DFT results

Formula & Symmetry & System & Method & Remark & Result \\
\hline
Rb2CuAuCl6 & I4/mmm & - & DFT-PBEsol & - & atomic volume 25.7 Å³ per atom \\
MgLaZn2In & I-4m2 & neutral Mg-on-Zn antisite, 25-atom supercell, referenced to the pure elements & DFT-PBEsol & - & formation energy E_f 0.72 eV \\
(10-10)-oriented Sc2Zn2O5 surface & P-3m1 & t_film = 11.0 Å & hybrid DFT (HSE06) & - & electron affinity χ 3.10 eV \\
Sn7Ge6Si3 & P3m1 & neutral missing Sn atom (site 6 of 7), 48-atom host supercell & DFT-PBEsol & - & D(E) averaged from about 0.4 eV below to about 0.4 eV above EF 0.202 states/eV per atom \\
(110)-oriented TaVRuAl surface & F-43m & t_film = 6.6 Å & DFT-PBEsol & - & surface energy γ 2.53 J/m^2 \\
Sc4Rh2AuCu & R-3m & - & DFT-PBEsol & - & incompressibility 129 GPa \\
(100)-oriented Ga2BAs3 surface & I-4m2 & t_film = 7.5 Å & r2SCAN+D3(BJ) & - & surface energy γ 0.90 J/m^2 \\
(010)-oriented HfZr3S6 surface & C2/m & t_film = 16.0 Å & DFT (r2SCAN) & - & average distance from each atom to its closest neighbor 2.516 angstrom; distance between the top and bottom atomic planes of the slab 14.53 angstrom; minimum interatomic distance 2.455 angstrom \\
Ag2Pt2AlGa & Pm & - & HISS+SOC & doubtful: it includes the strain energy of another functional's geometry & Ag4AlGa–Pt4AlGa mixing energy (Pmc21 endmembers as reference) -91.79 meV/atom \\
Ca3Cu2Mn2Sb4 & P-3m1 & neutral Sb-on-Ca antisite (9-fold site), 33-atom host supercell & DFT-PBEsol & - & D(E) averaged from about 0.4 eV below to about 0.4 eV above EF 0.387 states/eV per atom; spin polarization near the Fermi level -1.29 %; net spin magnetization integrated over the cell 0.631 Bohr magnetons; max. atomic spin moment ms 3.789 Bohr magnetons \\
La2Pt3InGe4 & P-4m2 & neutral La-on-Pt antisite (4-fold site), 30-atom supercell, referenced to the pure elements & DFT (r2SCAN) & doubtful: the cell, or its vacuum, may be too small for this result & formation energy E_f 2.25 eV \\
Hf4GaN2 & P21/m & neutral N-on-Ga antisite, 28-atom host supercell & DFT (r2SCAN) & - & average outward breathing displacement of the defect's nearest neighbours -0.167 angstrom; maximum atomic displacement in the host lattice 0.257 angstrom \\
LaInZnTe2Se & Pm & - & hybrid DFT (HSE06) & - & calculated Eg 1.14 eV \\
Ta8NiPt3 & P422 & - & EAM (force field) & - & incompressibility 180 GPa \\
In5GaP5As & Cm & - & hybrid DFT (HSE06) & - & calculated largest energy gap near the Fermi level 1.256 eV; calculated electronic gap between occupied and empty levels 1.256 eV \\
RhCo3Ni2Al6 & Fmmm & - & DFT (LDA) & - & D(E) averaged from about 0.4 eV below to about 0.4 eV above EF 0.560 states/eV per atom; max. atomic spin moment ms 0.001 Bohr magnetons \\